Computed values

## CoCp(CO)2 adsorbed on bare Cu2O(111), coverage 0.81 per nm², intact
r2SCAN+rVV10 results
remark: the surface is metastable, as it has a lower form; a bond of the surface opens
shortest Co_ads–Cu_surf bond distance: 2.55 Å
shortest C_ads–Cu_surf bond distance: 2.21 Å
shortest O_ads–Cu_surf bond distance: 1.84 Å
shortest C_ads–O_surf bond distance: 1.31 Å
largest change in Co–C bond distance upon adsorption: 0.177 Å
largest change in C–O bond distance upon adsorption: 0.139 Å